crystal	space group	case	theory	remark	result
CdHg3S4	R3m	+2.4% [1-100] uniaxial strain, lateral dimensions fixed	r²SCAN	-	energy relative to the unstrained cell 3.703 meV/atom; uniaxial stress, positive in tension 2.012 GPa
Ga5Al3Se5S3	P3m1	+1.5% [1-100] uniaxial strain, lateral dimensions fixed	r²SCAN+D3(BJ)	-	energy relative to the unstrained cell 1.623 meV/atom; uniaxial stress, positive in tension 1.604 GPa
Pb4CdTe5	I4/mmm	-1% biaxial strain in the (001) plane	GGA-PBEsol	-	energy relative to the unstrained cell 2.666 meV/atom; mean in-plane stress, positive in tension -1.316 GPa
RhCo4Ga5	P4/mmm	uniaxially strained by +0.5% along [001]	SevenNet-l3i5 (machine-learned potential)	-	energy relative to the unstrained cell 0.073 meV/atom; uniaxial stress, positive in tension 0.378 GPa
MgPt4PdSb	P4/mmm	(001) biaxial strain, ε = -0.75%	MACE-MPA-0 (machine-learned potential)	-	energy relative to the unstrained cell 1.125 meV/atom; mean in-plane stress, positive in tension -1.424 GPa
Bi2Sb4SeTe8	Cm	+3.6% biaxial strain in the (001) plane	MACE-MPA-0+D3(BJ) (machine-learned potential)	-	energy relative to the unstrained cell 12.03 meV/atom; mean in-plane stress, positive in tension 1.617 GPa
Cd2Hg3S2Se3	Cm	-3.6% biaxial strain in the (100) plane, other dimensions held	r²SCAN	-	energy relative to the unstrained cell 29.87 meV/atom; mean in-plane stress, positive in tension -4.941 GPa
A15 Ti3Pt	-	+1.5% shear, axes [110] and [001]	MEAM (force field)	-	energy relative to the unstrained cell 0.394 meV/atom; shear stress 0.512 GPa
Ni3Al5	C2/m	+3% biaxial strain in (001), no Poisson relaxation	PET-OMat-S (machine-learned potential)	-	energy relative to the unstrained cell 14.83 meV/atom; mean in-plane stress, positive in tension 5.370 GPa
K2ZrTaO6	Fm-3m	+1.5% biaxial strain in the (001) plane	SevenNet-l3i5 (machine-learned potential)	-	energy relative to the unstrained cell 6.571 meV/atom; mean in-plane stress, positive in tension 4.802 GPa
Al4SnGeTe2	I-4	uniaxially strained by -2.4% along [110]	r²SCAN	-	energy relative to the unstrained cell 4.313 meV/atom; uniaxial stress, positive in tension -2.025 GPa
Cr4Al3	I4/mmm	(001) biaxial strain, ε = -0.8%	MACE-MPA-0 (machine-learned potential)	-	energy relative to the unstrained cell 1.424 meV/atom; mean in-plane stress, positive in tension -2.208 GPa
rocksalt TaC	-	(001) biaxial strain, ε = +1.6%	r²SCAN	doubtful	energy relative to the unstrained cell 14.41 meV/atom
HfSnS2Te2	Imma	(001) biaxial strain, ε = -1.2%	PET-MAD-S 1.6 (machine-learned potential)	-	energy relative to the unstrained cell 1.683 meV/atom; mean in-plane stress, positive in tension -0.832 GPa
Se2S	P1	(001) biaxial strain, ε = -2.4%	r²SCAN+rVV10	-	energy relative to the unstrained cell 2.842 meV/atom; mean in-plane stress, positive in tension -0.603 GPa
Sc2Ni2Ge3	Cmcm	(001) biaxial strain, ε = -1.5%	PET-OMat-S (machine-learned potential)	-	energy relative to the unstrained cell 4.713 meV/atom; mean in-plane stress, positive in tension -3.212 GPa